Computed values

formula, symmetry, case, functional, remark, result
Mg2ZnSe2S, Cmc21, -, r2SCANh, -, calculated minimum direct band gap 3.71 eV; calculated E_gap with SO coupling 3.64 eV; crystallographic density Dx 3.53 g/cm3; formation energy with respect to competing phases 30 meV/atom
Cu16 Mn1 O32 Y7, C2, -, r2SCAN+U, the magnetic order is undecided, magnetic moment 0.00 μB per atom
defect chalcopyrite CdIn2Te4, -, "neutral Te vacancy, Te-rich growth conditions", r2SCAN+rVV10, -, defect formation energy 2.02 eV
Gd24BiGa7O48, Cm, -, r2SCAN meta-GGA, -, average volume per atom 14.0 A^3/atom
Hf3PtN, Cmcm, (011) surface, r2SCAN meta-GGA, -, vacuum work function 3.73 eV
N3 Nb4 O1, I4/mmm, -, r2SCAN meta-GGA, -, crystallographic density Dx 8.24 g/cm3; energy of cohesion 6.56 eV/atom; electronic density of states at the Fermi level N(EF) 0.477 per eV per atom
I4 Li1 Y1, P2/m, -, r2SCAN meta-GGA, -, crystallographic density Dx 4.25 g/cm3; formation energy with respect to competing phases 18 meV/atom; energy of cohesion 3.33 eV/atom
Al1 Ga3 Mn3 Pd9, P4/mmm, -, r2SCAN meta-GGA, -, crystallographic density Dx 9.68 g/cm3; formation energy with respect to competing phases 38 meV/atom; energy of cohesion 4.27 eV/atom; electronic density of states at the Fermi level N(EF) 0.31 per eV per atom
Cu2GaSe2S, Cc, -, HSE06 hybrid DFT, -, magnetic moment 0.00 μB per atom
FeSi-type CrSi, -, -, r2SCAN meta-GGA, the magnetic order is undecided, largest site-resolved magnetic moment 2.05 Bohr magnetons; spontaneous magnetization 0.28 T; magnitude of the spin polarization at the Fermi level 6 %; energy of the lowest non-ferromagnetic order relative to the ferromagnetic state -20 meV per magnetic atom
Ca2 Ir1 O4, P-62m, neutral O vacancy, r2SCAN meta-GGA, -, change in total supercell magnetisation on introducing a vacancy 0.20 Bohr magnetons
Sc2Mg2Ni, I4/mmm, -, r2SCAN meta-GGA, -, heat of formation -0.22 eV/atom